Simulation summary

When unstrained Cr3Si (A15, Pm-3n) is measured, the band gap is 0 eV (metallic, no gap). Cr3Si [Pm-3n] (+6.75% shear strain between [110] and [001]) was studied in DFT (PBEsol), where its calculated band gap equals 0.00 eV.
Within RPBE, hexagonal Zr6NiTe2 [P-62m] is found to have a formation energy of -0.56 eV per atom.
Within DFT (PBE), CsNiP3O9 [R3] (remark: doubtful) is found to have an electron effective mass of 4.10 electron masses.
Within DFT (PBEsol), trigonal MoCrC2 [P-3m1] is found to have a formation energy of -0.02 eV per atom.
Within WC, cubic PtSTe [F-43m] is found to have a bulk modulus of 49 GPa.
Within r2SCAN meta-GGA, TiV2NbSi8 [Pmm2] (-1% biaxial strain in the (001) plane) is found to have a density of states within about 0.4 eV of the Fermi level of 0.446 states/eV per atom, an energy relative to the unstrained cell of 3.108 meV/atom and a mean in-plane stress, positive in tension of -3.801 GPa.
Within DFT (PBEsol), CsKFCl [P4/mmm] (remark: without LO-TO splitting) is found to have a highest zone-center phonon of 205 cm⁻¹.
Within LDA (VWN), tetragonal ScTaO4 [P-4m2] (remark: doubtful) is found to have an electron effective mass of 0.64 electron masses.
trigonal Cu2CoAl [P3m1] was studied in DFT (PBEsol), where its volume equals 11.8 Å³ per atom.
orthorhombic ZrPtSi [Pnma] ([100]–[001] shear strain: +2.25%) was studied in PET-OMat-S (machine-learned potential), where its energy relative to the unstrained cell equals 2.567 meV/atom and its shear stress equals 2.204 GPa.
Within DFT (PBE), orthorhombic VRu2IrO8 [Imm2] (under 10 GPa) is found to have a density of states within about 0.4 eV of the Fermi level of 0.510 states/eV per atom.
Within DFT (PBE), RhCu [Pmma] (+2.4% uniaxial strain along [010], other dimensions held) is found to have a density of states within about 0.2 eV of the Fermi level of 1.241 states/eV per atom, a mean Fermi velocity of 2.612 10⁵ m/s, a spin polarisation near the Fermi level of -18.37 % and a largest spin moment on one atom of 0.710 μB.
Within DFT (PBE), monoclinic RbAgBi2O4 [C2] (with the lattice vectors of RbKBi2O4) is found to have a mean distance to the nearest neighbour of 2.267 Å and a mean distance from the Ag site to its 6 nearest neighbours of 2.810 Å.
Within DFT (PBEsol), tetragonal MgCdTe2 [P-4m2] is found to have a volume of 33.8 Å³ per atom.
orthorhombic HfZrN [Cmmm] (uniaxial strain ε = +1% along [010]) was studied in PET-OMat-S (machine-learned potential), where its volume equals 15.9 Å³ per atom.
Within LAK, hexagonal AgCu3InBi [P-6m2] is found to have a density of states within about 0.2 eV of the Fermi level of 0.304 states/eV per atom.
Within rev-vdW-DF2, trigonal NbWS3Se [P3m1] ((0001) plane strained biaxially by +1.2%) (remark: doubtful: the average over energy may be far from the value at the Fermi level itself, and can even change the other way) is found to have a density of states within about 0.2 eV of the Fermi level of 0.463 states/eV per atom.
Within DFT (PBE), tetragonal CaPbZr2O6 [P4/mmm] is found to have a lowest optical phonon at the zone centre (negative if imaginary) of -151.1 cm⁻¹, a mean electronic relative permittivity of 5.685, a long-wavelength refractive index (mean over directions) of 2.384 and a birefringence (extraordinary less ordinary index) of -0.043.
rhombohedral Ba4NiRe2O12 [R3m] was studied in PBE+U, where its volume equals 14.6 Å³ per atom.
Within DFT-LDA, HgSO4 [F-43m] (remark: doubtful) is found to have a hole mass (harmonic mean over directions) of 6.085 m_e.
Within DFT (PBEsol), Sc2HfO5 [Cmc21] (-2.4% uniaxial strain along [100]) is found to have a longest distance from O to its first shell of neighbours of 2.285 Å and a mean transverse strain of 0.783 %.
Ag3In4Sn [Pm] was studied in DFT (PBEsol), where its formation energy equals 0.01 eV per atom.
orthorhombic SnSiO4 [Cmmm] ((001) plane strained biaxially by +3%) was studied in PBE+D3, where its volume equals 10.6 Å³ per atom.
Measurements on unstrained GaAs (F-43m) find a band gap of 1.42 eV (300 K, bulk). Within GW (G0W0 from PBE), zinc-blende GaAs ([110]–[001] shear strain: +2.25%) is found to have a calculated band gap of 1.09 eV.